hydroxylated bixbyite In₂O₃(111) surface bearing 3.4 bridging OH/nm², after 0.6 OH/nm² were substituted by Br, surface unit cell of 1.78 nm²; r2SCAN+rVV10 (remark: from a provisional projection); mean Br-In ICOHP (added Br bonded to 2 In): -2.59 eV; mean Br-In bond order ICOBI (added Br bonded to 2 In): 0.39